We ran r²SCAN on Mo2VS4Se2 (Cm, monoclinic) and found that its N(E) within ~0.2 eV of E_F is 0.379 states/eV per atom.

When Mg2Cd2SSeTe2 (Pmm2, orthorhombic) is calculated with WC, the effective mass of electrons is 0.14 m_0.

When the (10-10) surface of ZrTi2C3 (P-3m1) (11.0 Å film) is calculated with RPBE, the calculated band gap E_g is 0.00 eV.

We ran vdW-DF-cx on a 2D form of Hf3S5Se (Cm, monoclinic) (2 layers) (remark: doubtful) and found that its E_vac − E_CBM is 5.24 eV.